Calculated properties

When MgTlAlTe$_4$ (magnesium thallium aluminum telluride) (I$\bar{4}$) (in the MgInAlTe$_4$ lattice) is calculated with DFT-r2SCAN, the shear modulus (Hill average) is 14.83 GPa, the Young's modulus (Hill average) is 37.70 GPa, the elastic constant C11 is 39.57 GPa, the elastic constant C12 is 21.42 GPa and the elastic constant C13 is 21.49 GPa. We ran MS-PBEl on magnetite (Fe3O4) (Fd-3m) (+2% uniaxial strain along [110]) and found that its theoretical band gap is 0.00 eV. When Mn3Co5Ni2 (P3m1) (on the lattice of Mn3Co5Pd2) is calculated with DFT-r2SCAN (remark: doubtful), the density of states within about 0.2 eV of the Fermi level is 0.953 states/eV per atom and the largest spin moment on one atom is 3.485 μB. When CaWSe$_4$ (calcium tungsten selenide) (I4$_1$/a) is calculated with mBJ, the hole mass (harmonic mean over directions) is 1.140 m_e. We ran DFT-r2SCAN on the Fe-In-Cd compound Fe$_3$InCd$_2$ (P4/mmm) and found that its theoretical band gap is 0.00 eV. We ran MACE-MPA-0 (machine-learned potential) on Bi2O3 (P31c) (-2.4% biaxial strain in the (0001) plane) and found that its energy relative to the unstrained cell is 5.611 meV/atom and its mean in-plane stress, positive in tension is -2.364 GPa. We ran TM on the Ti-Fe-Rh compound Ti$_5$Fe$_4$Rh (P4/mmm) and found that its net magnetic moment is 0.05 μB/atom. We ran DFT-r2SCAN on the Hf-Rh-Ir compound Hf$_5$RhIr$_4$ (P4/mmm) (in the Hf$_5$RhCo$_4$ lattice) and found that its density of states within about 0.2 eV of the Fermi level is 0.964 states/eV per atom.